- O$_{6}$Rh$_{2}$U (#162): r2SCAN+U magnetic moment per atom 0.00 μB per atom
- CPTa$_{3}$ (#186): r2SCAN meta-GGA magnetic moment per atom 0.00 μB per atom
- MgVO3 (R-3): r2SCAN+rVV10 magnetic moment per atom 0.00 μB per atom
- CoF$_{6}$Ru (#148): DFT (PBE) magnetic moment per atom 0.62 μB per atom
- manganous iodide (#58): HSE06 hybrid DFT magnetic moment per atom 0.00 μB per atom
- BaCaCl$_{4}$ (#11): r2SCAN+rVV10 magnetic moment per atom 0.00 μB per atom
- GdZn$_{2}$ (#191): DFT (PBE) magnetic moment per atom 2.49 μB per atom
- Hf$_{2}$O$_{6}$RaSr (#44): r2SCAN meta-GGA magnetic moment per atom 0.00 μB per atom